Computed values

* PuRu (space group Pm-3m), (110) surface, 7.0 Å film: LDA (remark: doubtful) surface energy 1.44 J/m²
* (010) WTi4 surface (space group No. 11), film thickness 4.6 Å: r2SCAN+SOC (remark: doubtful: it includes the strain energy of another functional's geometry) surface energy 2.14 J/m²
* Mn2CoZn (space group P4mm), (110) surface, 8.0 Å film: HSE06 (remark: doubtful: it includes the strain energy of another functional's geometry) surface energy 0.84 J/m²
* (10-10) Ag7Pd2 surface (space group No. 162), film thickness 4.3 Å: r²SCAN surface energy 1.26 J/m²
* (001) tetragonal yttrium niobate surface, film thickness 13.6 Å: PBEsol surface energy 0.92 J/m²
* (010) HgCu2GeS3Se surface (space group No. 8), film thickness 3.9 Å: r2SCAN+SOC (remark: doubtful: it includes the strain energy of another functional's geometry) surface energy 0.45 J/m²
* (110) Ru2TaTi3 surface (space group No. 123), film thickness 4.3 Å: HSE06 (remark: doubtful: it includes the strain energy of another functional's geometry) surface energy 2.48 J/m²
* (001) Pb5SSe4 surface (space group No. 87), film thickness 12.1 Å: r²SCAN surface energy 0.21 J/m²
* Mg7Sn (space group I4/mmm), (100) surface, 8.9 Å film: MACE-MPA-0 (machine-learned potential) surface energy 0.63 J/m²
* (100) WTa2ZrC4 surface (space group No. 119), film thickness 11.2 Å: HSE06 (remark: doubtful: it includes the strain energy of another functional's geometry) surface energy 1.47 J/m²
* Au3Cu2 (space group I4/mmm), (110) surface, 6.0 Å film: WC (remark: doubtful: it includes the strain energy of another functional's geometry) surface energy 1.66 J/m²; vs observed: Cu0.4Au0.6 (alloy): mean surface energy 0.91 J/m² (1123 K)
* (11-20) Au3Pt surface (space group No. 187), film thickness 4.2 Å: PET-MAD-S 1.6 (machine-learned potential) surface energy 1.34 J/m²
* (110) Cd2Rb2SSe2 surface (space group No. 12), film thickness 8.1 Å: PET-OMAD-S+D3(BJ) (machine-learned potential) surface energy 0.50 J/m²
* (11-20) CuLaS2 surface (space group No. 156), film thickness 8.1 Å: PBEsol surface energy 0.53 J/m²
* MgZr2Mo (space group P4/mmm), (110) surface, 7.2 Å film: HSE06 (remark: doubtful: it includes the strain energy of another functional's geometry) surface energy 1.80 J/m²
* Ta3W3Mo (space group R3m), (11-20) surface, 4.5 Å film: EAM (force field) surface energy 2.27 J/m²
* (001) copper(II) hexafluorozirconate surface (space group No. 12), film thickness 4.1 Å: CHGNet 0.3.0+D3(BJ) (machine-learned potential) surface energy 0.27 J/m²
* SrMgZnGe2 (space group I-4m2), (100) surface, 6.6 Å film: SG4 (remark: doubtful: it includes the strain energy of another functional's geometry) surface energy 0.97 J/m²
* (10-11) Co2Y3 surface (space group No. 164), film thickness 9.8 Å: HSE06 (remark: doubtful: it includes the strain energy of another functional's geometry) surface energy 1.11 J/m²
* (001) AlTa2O6 surface (space group No. 136), film thickness 4.5 Å: r2SCAN+SOC (remark: doubtful: it includes the strain energy of another functional's geometry) surface energy 2.87 J/m²
* (100) In2PdIrBa surface (space group No. 129), film thickness 9.3 Å: vdW-DF2 (remark: doubtful: it includes the strain energy of another functional's geometry) surface energy 0.54 J/m²
* (010) ZnCu2SiS3Te surface (space group No. 8), film thickness 11.3 Å: r²SCAN surface energy 0.48 J/m²
* (11-20) PtCaAs surface (space group No. 187), film thickness 4.2 Å: r²SCAN surface energy 0.90 J/m²
* (11-20) RuVBaO6 surface (space group No. 149), film thickness 7.7 Å: HSE12 (remark: not the ground state; doubtful: it includes the strain energy of another functional's geometry) surface energy 0.26 J/m²
* Co2Pd6Ni (space group Fmmm), (100) surface, 5.7 Å film: MACE-MPA-0 (machine-learned potential) surface energy 1.71 J/m²
* (110) LaMg4Ba3 surface (space group No. 123), film thickness 8.8 Å: HSE06 (remark: doubtful: it includes the strain energy of another functional's geometry) surface energy 0.51 J/m²
* (110) AlCu8 surface (space group No. 139), film thickness 10.8 Å: EAM (force field) surface energy 1.39 J/m²
* (10-11) TaTi2 surface (space group No. 191), film thickness 4.5 Å: PET-MAD-S 1.6 (machine-learned potential) (remark: doubtful: the cells may differ in a second way, such as a distortion that only some of them made, so their differences needn't come from the stated change) surface energy 2.26 J/m²
* (110) Mg4Sr surface (space group No. 87), film thickness 15.2 Å: r²SCAN surface energy 0.68 J/m²
* (110) Al5CuPtCo surface (space group No. 99), film thickness 6.0 Å: r²SCAN surface energy 1.48 J/m²
* Cu2HgGeSSe3 (space group Cm), (010) surface, 8.0 Å film: HSE12s (remark: doubtful: it includes the strain energy of another functional's geometry) surface energy 0.40 J/m²
* (100) rutile magnesium fluoride surface, film thickness 13.9 Å: PBEsol surface energy 0.75 J/m²